CoPdSn2 [P-3m1], (10-10) face, 10.2-Å-thick slab; DFT-PBEsol; average nearest-neighbour interatomic distance 2.553 angstrom; distance between the top and bottom atomic planes of the slab 8.585 angstrom; minimum distance between any two atoms 2.476 angstrom
Sn2Se3 [Pnma]; HSE03; theoretical VBM–CBM gap 0.71 eV
thallium astatide [Fm-3m], (001) face, 3.5-Å-thick slab; DFT (r2SCAN); E_vac − E_VBM 5.27 eV
La2OS2 [Ibam], As on the O site, substituted fraction x = 1/6; hybrid DFT (HSE06); theoretical largest gap near EF 1.031 eV; theoretical ε(lowest unoccupied) − ε(highest occupied) 0.000 eV